First-principles data

Q: What does HSE06 ΔSCF on r²SCAN geometries give for an In atom (neighbours O at 2.02, 2.07, 2.12, 2.22 and 2.25 Å; nearest metal Ga at 3.07 Å; 2.33 Å from the defect) at an O vacancy (charge +2; the missing O was bonded to 3 In and 1 Zn; nearest metals In at 2.2 Å, In at 2.3 Å, In at 2.6 Å, Zn at 2.7 Å and Ga at 3.1 Å) in a-InGaZnO4 (cooling rate 3 K/ps) (remark: not checked against measurements; a learned potential made the glass; without the cell's charged background, about 0.2 eV higher per unit of positive charge)?
A: The In 3d XPS binding energy shift vs. the mean over In atoms in the defect-free film is 0.30 eV.